crystal; system; functional; remark; ¹⁷O quadrupole coupling constant (C_Q) [MHz]
amorphous gallium-zinc oxide (1:2 Ga:Zn); "O atom (bonded to 1 Ga and 2 Zn; 2.74 Å from the defect) at an O vacancy (charge +2; the missing O was bonded to 1 Ga and 2 Zn; nearest metals Zn at 2.4 Å, Ga at 2.4 Å, Zn at 3.0 Å, Zn at 3.2 Å and Zn at 3.5 Å)"; LAK on r2SCAN geometries; "such values missed their lab check; a learned potential made the glass"; 5.22